Compound  Case  Method  Remark  Frozen-fragment dissociation energy for loss of neutral SiCl3 [eV]
H-passivated Si(111) (initially one H per top-layer Si) with HCl added at a coverage of 3.5 nm⁻²  recoil ejection of SiCl3 from the surface, surface-normal impulse toward the vacuum on all of SiCl3, linked to the slab by 1 Si–Si bond, its Si located 1.10 Å below the uppermost atom, 1.15 nm² cell at 0 K  RPBE on r²SCAN geometries  the same calculation in r2SCAN missed its lab check on differences between elements' cohesive energies  2.17